Calculated properties

| Compound | Case | Theory | Remark | Result |
|---|---|---|---|---|
| the reaction SiH3N(CH3)2* → SiH2N(CH3)2* + H* on Si-terminated tetragonal MoSi2(112) precovered with 5.6 I per nm² | 1.24 nm² cell | harmonic transition-state theory on RPBE//rev-vdW-DF2 | the surface itself rearranges; the layer rearranges into a higher form than its reference, and a lower one may exist; the search may have missed a lower arrangement of the layer; may be too fast, as any rise to the separated fragments isn't counted; the reactant is unbound in this method, so this means little | base-10 logarithm of the forward reaction rate constant in s⁻¹ at 200 °C 7.8; base-10 logarithm of the forward reaction rate constant in s⁻¹ at 300 °C 8.6; base-10 logarithm of the forward reaction rate constant in s⁻¹ at 400 °C 9.2 |
| Si₂H₆* → 2 SiH₃* reaction on the mixed cobalt/silicon-terminated CoSi(100) carrying 4.3 PF₃ nm⁻² | cell cross-section 1.17 nm^2 | harmonic transition-state theory on optB88-vdW//rev-vdW-DF2 | the same calculation in rev-vdW-DF2 missed its lab check on clean surfaces' barriers; the barrier may be too high, as the path starts above the reactants' lowest state; a lower path, on which other bonds change too, may exist | base-10 logarithm of the forward reaction rate constant in s⁻¹ at 200 °C -10.6; base-10 logarithm of the forward reaction rate constant in s⁻¹ at 300 °C -6.8; base-10 logarithm of the forward reaction rate constant in s⁻¹ at 400 °C -4.2; common logarithm of the rate constant of the back reaction in s⁻¹ per site, at 300 °C and unit coverages -9.3; log10 of the reactive sticking probability at 300 °C, assuming no blocking by the layer -13.6 |
| reaction Rh(acac)(cod)* → Rh(acac)* + cod* on Rh(211) precovered with 7.3 CO per nm² | 1.78 nm² cell, acac: acetylacetonate, cod: 1,5-cyclooctadiene | harmonic transition-state theory on r2SCAN+rVV10//rev-vdW-DF2 | the same calculation in rev-vdW-DF2 missed its lab check on clean surfaces' barriers; DFT didn't follow the whole path; the slab's lower magnetic state isn't used; may be too fast, as any rise to the separated fragments isn't counted | base-10 logarithm of the forward reaction rate constant in s⁻¹ at 200 °C -15.2; base-10 logarithm of the forward reaction rate constant in s⁻¹ at 300 °C -10.3; base-10 logarithm of the forward reaction rate constant in s⁻¹ at 400 °C -6.8; log10 of the reactive sticking probability at 300 °C, assuming no blocking by the layer -7.0 |
| the reaction RuO4* → RuO3* + O* on Ru/Si-terminated CsCl-type RuSi(110) precovered with 14.4 Si per nm² | 0.97 nm² cell | harmonic transition-state theory on r2SCAN+rVV10//rev-vdW-DF2 | the same calculation in rev-vdW-DF2 missed its lab check on clean surfaces' barriers; the surface itself rearranges; the layer rearranges into a higher form than its reference, and a lower one may exist; it may split as it lands; the barrier may be far too high, as the top wasn't joined to the reactant; no saddle, as the path falls straight to the products; may be too fast, as any rise to the separated fragments isn't counted; further bonds break past the saddle | base-10 logarithm of the forward reaction rate constant in s⁻¹ at 200 °C 7.0; base-10 logarithm of the forward reaction rate constant in s⁻¹ at 300 °C 8.0; base-10 logarithm of the forward reaction rate constant in s⁻¹ at 400 °C 8.7 |
| surface reaction AlCl₃(ads) + NiCl₂(ads) → AlCl₄(ads) + NiCl(ads) on Al-terminated Ni₂Al₃(101̄1) | - | harmonic transition-state theory on optB88-vdW//rev-vdW-DF2 | the same calculation in rev-vdW-DF2 missed its lab check on barriers | log10(kf/s⁻¹) at 200 °C, per site at unit coverages 0.5; log10(kf/s⁻¹) at 300 °C, per site at unit coverages 2.6; log10(kf/s⁻¹) at 400 °C, per site at unit coverages 4.0; common logarithm of the rate constant of the back reaction in s⁻¹ per site, at 300 °C and unit coverages 7.6 |
| the reaction CH3CH2CH3* → CH3CHCH3* + H* on Al-terminated NiAl(100) | - | harmonic transition-state theory on rev-vdW-DF2 | this method missed its lab check on barriers | base-10 logarithm of the forward reaction rate constant in s⁻¹ at 200 °C 4.1; base-10 logarithm of the forward reaction rate constant in s⁻¹ at 300 °C 5.4; base-10 logarithm of the forward reaction rate constant in s⁻¹ at 400 °C 6.4; common logarithm of the rate constant of the back reaction in s⁻¹ per site, at 300 °C and unit coverages 0.7; common logarithm of the reaction probability per molecule striking the surface from the gas at 300 °C -7.2 |
| bond-breaking step HCHO* → HCO* + hydrogen adatom on molybdenum (110) with a preadsorbed PF₃ density of 3.6 nm⁻² | cell cross-section 1.12 nm^2 | harmonic transition-state theory on rev-vdW-DF2 | this method missed its lab check on clean surfaces' barriers | base-10 logarithm of the forward reaction rate constant in s⁻¹ at 200 °C 9.9; base-10 logarithm of the forward reaction rate constant in s⁻¹ at 300 °C 10.5; base-10 logarithm of the forward reaction rate constant in s⁻¹ at 400 °C 10.9; common logarithm of the rate constant of the back reaction in s⁻¹ per site, at 300 °C and unit coverages 5.9 |
| reaction AlH3(N(CH3)3)* → AlH2(N(CH3)3)* + H* on Ru(0001) precovered with 2.5 acac per nm² | 1.59 nm² cell, acac: acetylacetonate | harmonic transition-state theory on optB88-vdW//rev-vdW-DF2 | the same calculation in rev-vdW-DF2 missed its lab check on clean surfaces' barriers; may be too fast, as any rise to the separated fragments isn't counted | base-10 logarithm of the forward reaction rate constant in s⁻¹ at 200 °C 12.2; base-10 logarithm of the forward reaction rate constant in s⁻¹ at 300 °C 12.5; base-10 logarithm of the forward reaction rate constant in s⁻¹ at 400 °C 12.6; log10 of the reactive sticking probability at 300 °C, assuming no blocking by the layer 0.0 |
| reaction Co(tmeda)* → Co(CH3N(CH2)CH2CH2N(CH3)CH3)* + H* on Al/Co-terminated CoAl(110) precovered with 5.5 AlCl per nm² | 0.91 nm² cell, tmeda: tetramethylethylenediamine | harmonic transition-state theory on RPBE//rev-vdW-DF2 | an adsorbed state may be short-lived | base-10 logarithm of the forward reaction rate constant in s⁻¹ at 200 °C -4.1; base-10 logarithm of the forward reaction rate constant in s⁻¹ at 300 °C -1.3; base-10 logarithm of the forward reaction rate constant in s⁻¹ at 400 °C 0.7; common logarithm of the rate constant of the back reaction in s⁻¹ per site, at 300 °C and unit coverages 8.8 |
| surface step CHCC* → CH* + C2* on Al-terminated ZrAl₃(110) with the D0₂₃ structure | - | harmonic transition-state theory on r2SCAN+rVV10//rev-vdW-DF2 | the same calculation in rev-vdW-DF2 missed its lab check on barriers | base-10 logarithm of the forward reaction rate constant in s⁻¹ at 200 °C -3.7; base-10 logarithm of the forward reaction rate constant in s⁻¹ at 300 °C -0.8; base-10 logarithm of the forward reaction rate constant in s⁻¹ at 400 °C 1.3; common logarithm of the rate constant of the back reaction in s⁻¹ per site, at 300 °C and unit coverages 2.1 |
| reaction Ru(acac)2* + H* → Ru(acac)* + Hacac* on Al/Ru-terminated RuAl(110) | Hacac: acetylacetone (enol), acac: acetylacetonate | harmonic transition-state theory on RPBE//rev-vdW-DF2 | the saddle is only one stage's, and another may be higher; DFT didn't follow the whole path | log10(kf/s⁻¹) at 200 °C, per site at unit coverages -8.6; log10(kf/s⁻¹) at 300 °C, per site at unit coverages -4.8; log10(kf/s⁻¹) at 400 °C, per site at unit coverages -2.1; common logarithm of the rate constant of the back reaction in s⁻¹ per site, at 300 °C and unit coverages -0.2 |
| the reaction SiH2Cl2* → SiHCl2* + H* on Si-terminated tetragonal WSi2(112) precovered with 4.0 N(CH3)2 per nm² | 1.24 nm² cell | harmonic transition-state theory on rev-vdW-DF2 | this method missed its lab check on clean surfaces' barriers; the barrier may be too high, as the path starts above the reactants' lowest state | base-10 logarithm of the forward reaction rate constant in s⁻¹ at 200 °C 2.3; base-10 logarithm of the forward reaction rate constant in s⁻¹ at 300 °C 3.8; base-10 logarithm of the forward reaction rate constant in s⁻¹ at 400 °C 4.9; common logarithm of the rate constant of the back reaction in s⁻¹ per site, at 300 °C and unit coverages -0.1; log10 of the reactive sticking probability at 300 °C, assuming no blocking by the layer -9.6 |
| fragmentation of surface-bound Al(CH₃CH(CH₂)CH₃)3F into Al(CH₃CH(CH₂)CH₃)2F and CH₃CH(CH₂)CH₃ adsorbates on the (110) face of IrAl with a mixed aluminum–iridium top layer | - | harmonic transition-state theory on optB88-vdW//rev-vdW-DF2 | the same calculation in rev-vdW-DF2 missed its lab check on barriers; a bond is so stretched that an adsorbate may be little more than its pieces; the path may not begin at the reactant's pose; DFT didn't follow the whole path | base-10 logarithm of the forward reaction rate constant in s⁻¹ at 200 °C 4.9; base-10 logarithm of the forward reaction rate constant in s⁻¹ at 300 °C 6.2; base-10 logarithm of the forward reaction rate constant in s⁻¹ at 400 °C 7.1; common logarithm of the rate constant of the back reaction in s⁻¹ per site, at 300 °C and unit coverages -2.1 |
| reaction NiCp(NO)* → Ni(cyclo[CCHCHCHCH])(NO)* + H* on Si-terminated NiSi2(111) precovered with 5.2 CH3 per nm² | cell cross-section 1.15 nm^2 | harmonic transition-state theory on optB88-vdW//rev-vdW-DF2 | the same calculation in rev-vdW-DF2 missed its lab check on clean surfaces' barriers; may be too fast, as any rise to the separated fragments isn't counted | base-10 logarithm of the forward reaction rate constant in s⁻¹ at 200 °C -0.6; base-10 logarithm of the forward reaction rate constant in s⁻¹ at 300 °C 2.1; base-10 logarithm of the forward reaction rate constant in s⁻¹ at 400 °C 4.0; log10 of the reactive sticking probability at 300 °C, assuming no blocking by the layer -5.3 |
| the reaction Ti(CH3CH(CH3)O)4* → Ti(CH3CH(CH3)O)3* + CH3CH(CH3)O* on Si/Ti-terminated C54-TiSi2(131) (axes a < b < c) | - | harmonic transition-state theory on r2SCAN+rVV10//rev-vdW-DF2 | the same calculation in rev-vdW-DF2 missed its lab check on barriers; the barrier may be too low, as DFT didn't follow the whole path | base-10 logarithm of the forward reaction rate constant in s⁻¹ at 200 °C 10.5; base-10 logarithm of the forward reaction rate constant in s⁻¹ at 300 °C 10.9; base-10 logarithm of the forward reaction rate constant in s⁻¹ at 400 °C 11.2; common logarithm of the rate constant of the back reaction in s⁻¹ per site, at 300 °C and unit coverages -2.6; common logarithm of the reaction probability per molecule striking the surface from the gas at 300 °C 0.0 |
| AlCl₃(ads) → AlCl₂(ads) + Cl(ads) on Al₃Ti(110) (Al termination, Br precoverage 8.6 nm⁻²) | cell cross-section 1.4 nm^2 | harmonic transition-state theory on optB88-vdW//rev-vdW-DF2 | the same calculation in rev-vdW-DF2 missed its lab check on clean surfaces' barriers; the surface itself rearranges; the layer has a lower arrangement that the search missed; the layer rearranges into a higher form than its reference, and a lower one may exist; may include a further rebuilding of the surface; only an estimate, as no saddle converged; may be too fast, as any rise to the separated fragments isn't counted | base-10 logarithm of the forward reaction rate constant in s⁻¹ at 200 °C 0.6; base-10 logarithm of the forward reaction rate constant in s⁻¹ at 300 °C 2.5; base-10 logarithm of the forward reaction rate constant in s⁻¹ at 400 °C 3.9 |